crystal & symmetry & case & method & remark & result \\
\hline
polar orthorhombic (Pca21) HfO2 with Zr on 25% of the cation sites, with the dopants filling adjacent cation planes in turn, normal to the polar phase's a axis & - & stress-free, Hf24Zr8O64 cell, single domain, axis 1 the long one and 3 along the polarization as counted from fluorite & DFT (LDA) & not checked against measurements & piezoelectric constant e$_{33}$ -1.55 C/m2; piezoelectric constant e$_{31}$ -1.25 C/m2; piezoelectric constant e$_{32}$ -1.45 C/m2; piezoelectric constant e$_{15}$ -0.17 C/m2; piezoelectric constant e$_{24}$ 0.72 C/m2 \\
wurtzite AlN with substitutional Ca on 6.25% of cations, charge-compensated by N vacancies on 2.08% of the N sublattice & - & stress-free, Al$_{45}$Ca$_3$N$_{47}$ SQS supercell, one configuration & DFT (r2SCAN) & the same calculation in r2SCAN+rVV10 missed its lab check & square of the thickness-mode electromechanical coupling factor k$_t$ 14.7 % \\
Ru(0001)-(2×2) with 0.25 ML of O in hcp sites & - & surface O atom (bonded to Ru, and to P of the adsorbate; 0.9 Å above the adsorbate-free surface's top heavy atom) beside reacted PCl3 (split into ClP (on O and Ru) and 2 × Cl (on Ru)), coverage 0.99 × 10¹⁴ cm⁻² & r2SCAN+rVV10 & other products may be lower & O–Ru bond length 2.13 angstrom; r(O_surf–P_ads) 1.56 angstrom \\
amorphous In-Zn mixed oxide with a molar In-to-Zn ratio of 1:3 & - & O atom (of a hydroxyl; neighbours Zn at 2.09 Å (which has 4 O), In at 2.24 Å (6 O), In at 2.26 Å (6 O); H at 0.976 Å; 0.98 Å from the defect) at interstitial H (charge -1; as a hydroxyl; nearest metals Zn at 2.2 Å, Zn at 2.3 Å, In at 2.5 Å, In at 2.6 Å and In at 2.6 Å) & HSE06 on r2SCAN geometries & such values missed their lab check; a learned potential made the glass; it may ionize in a larger cell; metals trap two of the electrons, and in HSE06 such forms are almost never as stable as charge +1; includes a lasting rearrangement of the glass & NQCC C_Q for ¹⁷O -5.89 MHz; quadrupole asymmetry parameter η 0.21 \\
NF$_2$ adsorbed on the clean Cu(111) surface & - & undissociated, 1.14 molecules/nm² & r2SCAN+rVV10 & this method missed its lab check & adsorption energy (negative if bound) -1.14 eV \\
OH-containing amorphous SiO$_2$ (OH/Si molar ratio 1/6, cell composition Si$_{36}$O$_{75}$H$_6$) & - & one CO molecule, one cell's bottleneck, 12 Si/12 O ring, center 0.5 Å from nearest undisplaced glass atom, min. contact C–H 2.50 Å & r2SCAN+rVV10 & not checked against measurements; the glass is a bond-switching model; the top is approximate, as no saddle converged & activation energy of permeability (peak of the lowest-barrier path across the glass, gas-phase reference) 0.59 eV; diffusion barrier (highest point on the lowest-barrier path through the glass, relative to the lowest-energy site) 0.93 eV; zero-point vibrational energy correction to the permeation barrier height 0.04 eV \\
free-standing ZrO$_2$ slab (parent phase: polar orthorhombic Pca21, orientation: (001), cation layers: 6) & - & polar axis ∥ c, H$_2$O coverage of 3 per 27 Å² cell on each face, face signs from as-cut P & LDA on r2SCAN+rVV10 geometries & the same calculation in r2SCAN+rVV10 missed its lab check; the film left that phase as it relaxed, and what it became depends on the search; rough, as the bare film leaves this phase & binding energy per adsorbed H$_2$O relative to the pristine film (negative for favorable binding) -1.690 eV \\
reactant adduct in the vapor-phase protolysis step SiH$_3$N(CH$_3$)$_2$ + HCl → SiH$_3$Cl + HN(CH$_3$)$_2$ & - & spin multiplicity 1 & r2SCAN-D4//ωB97X-D3(BJ) & not checked against measurements & H$_{rel}$ (298 K, separated reactants as zero) -41.3 kJ/mol \\
In-Ga-Zn oxide (amorphous, 3:1:2 metal atomic ratio) & - & In atom (bonded to 5 O at 2.08 to 2.19 Å), quenched structure 1, no defects & DFT (r2SCAN) & such values missed their lab check, which had only other elements; a learned potential made the glass & ¹¹⁵In quadrupolar coupling constant C_Q 276 MHz; quadrupole asymmetry parameter η 0.30 \\
interstitial Mo inside the layer in free-standing monolayer MoS2 (2H) under 2% biaxial tension & - & - & hybrid DFT (HSE06) & not checked against measurements & binding energy of the free neutral atom to the sheet (positive if bound) 1.64 eV \\
monoclinic ZnGaInO$_4$ & P2/m & complex formed by interstitial F and Sn incorporated on the Ga sublattice, Ga and Zn ordered in rows, charge +1, spin 1/2, about Cs symmetry, nucleus: Sn with 5 O at 2.01 to 2.11 Å and 1 F at 2.07 Å, part of the defect, 4.28 Å from the atom with the most spin & r2SCAN on HSE06 geometries & - & Voronoi spin population of the atom 0.000 electrons \\
substitutional defect Si_W in an unsupported 2H-WSe$_2$ sheet one monolayer thick & - & - & hybrid DFT (HSE06) & such sites, shapes and spins missed their lab check & minimum Si–Se distance for defect charge -1 2.36 angstrom; Bader partial charge on the Si atom, cell charge -1 1.75 e; spin magnetic moment per supercell, charge state -2 0.0 Bohr magnetons; minimum Si–Se distance for defect charge -2 2.45 angstrom; Bader partial charge on the Si atom, cell charge -2 1.80 e \\